First-principles data

Formula & Symmetry & System & Theory & Surface energy [J m-2] \\
\hline
Ba$_2$MnZn$_2$As$_2$O$_2$ & I4/mmm, No. 139 & (103)-oriented surface & DFT-r2SCAN & 0.69 \\
SrTi(AsO$_4$)$_2$ & C2/m, No. 12 & (11-2)-oriented surface & DFT-r2SCAN & 0.61 \\